First-principles data

| Compound | Space group | Case | Theory | Lowest optical phonon frequency at Γ (imaginary shown as negative) [cm^-1] |
|---|---|---|---|---|
| L12 Al3Ti | Pm-3m, cubic | -0.5% [110] uniaxial strain | HSE12s | 271.8 |
| Ti2N | P-3m1, trigonal | shear strain of +2.4% between the [11-20] and [1-100] directions | DFT-LDA | 194.5 |
| VWTa2 | P4/mmm, tetragonal | - | PET-OMAD-S (machine-learned potential) | 97.11 |
| Pb2TiNbO6 | P4/mmm | +2% biaxial strain in the (001) plane | HISS | -69.98 |